{"compound": "ordered MgIn0.5Ga0.5", "space_group": "P4/mmm", "method": "r2SCAN", "absorption cross section per unit volume of a small sphere in water from 400 to 700 nm [μm²/μm³]": 7.3, "absorption cross section per unit volume of a small sphere in water from 700 to 1350 nm [μm²/μm³]": 2.6}
{"compound": "Bi10Te3", "space_group": "R-3m", "method": "r2SCAN+rVV10", "absorption cross section per unit volume of a small sphere in water from 400 to 700 nm [μm²/μm³]": 7.1, "absorption cross section per unit volume of a small sphere in water from 700 to 1350 nm [μm²/μm³]": 2.4}
{"compound": "Sr3Mg7Pt4", "space_group": "C2/m", "method": "r2SCAN", "absorption cross section per unit volume of a small sphere in water from 400 to 700 nm [μm²/μm³]": 28, "absorption cross section per unit volume of a small sphere in water from 700 to 1350 nm [μm²/μm³]": 4.9}
{"compound": "SrCu3Rh4O12", "space_group": "Im-3", "method": "r2SCAN+U", "absorption cross section per unit volume of a small sphere in water from 400 to 700 nm [μm²/μm³]": 13, "absorption cross section per unit volume of a small sphere in water from 700 to 1350 nm [μm²/μm³]": 6.2}
{"compound": "Ca2Ir3Ge", "space_group": "R-3m", "method": "r2SCAN", "absorption cross section per unit volume of a small sphere in water from 400 to 700 nm [μm²/μm³]": 19, "absorption cross section per unit volume of a small sphere in water from 700 to 1350 nm [μm²/μm³]": 3.6}
{"compound": "LiZrPt", "space_group": "Cmcm", "method": "r2SCAN", "absorption cross section per unit volume of a small sphere in water from 400 to 700 nm [μm²/μm³]": 21, "absorption cross section per unit volume of a small sphere in water from 700 to 1350 nm [μm²/μm³]": 6.0}
{"compound": "YPtAu", "space_group": "I4mm", "method": "r2SCAN", "absorption cross section per unit volume of a small sphere in water from 400 to 700 nm [μm²/μm³]": 17, "absorption cross section per unit volume of a small sphere in water from 700 to 1350 nm [μm²/μm³]": 5.8}
{"compound": "FeCuAl2", "space_group": "P4/mmm", "method": "r2SCAN", "absorption cross section per unit volume of a small sphere in water from 400 to 700 nm [μm²/μm³]": 16, "absorption cross section per unit volume of a small sphere in water from 700 to 1350 nm [μm²/μm³]": 6.6}
{"compound": "Sc3Ni4Ge2Si2", "space_group": "Immm", "method": "r2SCAN", "absorption cross section per unit volume of a small sphere in water from 400 to 700 nm [μm²/μm³]": 13, "absorption cross section per unit volume of a small sphere in water from 700 to 1350 nm [μm²/μm³]": 4.6}
{"compound": "La5NiZn4", "space_group": "P4/mmm", "method": "r2SCAN", "absorption cross section per unit volume of a small sphere in water from 400 to 700 nm [μm²/μm³]": 19, "absorption cross section per unit volume of a small sphere in water from 700 to 1350 nm [μm²/μm³]": 5.5}
{"compound": "Pd8Pt2Ga", "space_group": "C2/m", "method": "r2SCAN", "absorption cross section per unit volume of a small sphere in water from 400 to 700 nm [μm²/μm³]": 15, "absorption cross section per unit volume of a small sphere in water from 700 to 1350 nm [μm²/μm³]": 2.7}
{"compound": "Zn3Al4", "space_group": "C2/m", "method": "r2SCAN", "absorption cross section per unit volume of a small sphere in water from 400 to 700 nm [μm²/μm³]": 3.3, "absorption cross section per unit volume of a small sphere in water from 700 to 1350 nm [μm²/μm³]": 0.94}
{"compound": "Sr2Pd3Zn6", "space_group": "P-62m", "method": "r2SCAN", "absorption cross section per unit volume of a small sphere in water from 400 to 700 nm [μm²/μm³]": 21, "absorption cross section per unit volume of a small sphere in water from 700 to 1350 nm [μm²/μm³]": 4.2}
{"compound": "Au3Ga2Sn", "space_group": "Pmma", "method": "r2SCAN", "absorption cross section per unit volume of a small sphere in water from 400 to 700 nm [μm²/μm³]": 13, "absorption cross section per unit volume of a small sphere in water from 700 to 1350 nm [μm²/μm³]": 3.0}
{"compound": "BaYTe2", "space_group": "R3m", "method": "r2SCAN+rVV10", "absorption cross section per unit volume of a small sphere in water from 400 to 700 nm [μm²/μm³]": 6.0, "absorption cross section per unit volume of a small sphere in water from 700 to 1350 nm [μm²/μm³]": 20}
{"compound": "SrPt2Ga2", "space_group": "I4/mmm", "method": "r2SCAN", "absorption cross section per unit volume of a small sphere in water from 400 to 700 nm [μm²/μm³]": 25, "absorption cross section per unit volume of a small sphere in water from 700 to 1350 nm [μm²/μm³]": 4.7}